crystal; symmetry; system; functional; ΔE vs. the undeformed cell [meV per atom]; uniaxial stress (+ tensile, − compressive) [GPa]
TaNb4VN6; P-6; +1% uniaxial strain along [1-100]; CHGNet 0.3.0 (machine-learned potential); -0.241; 0.012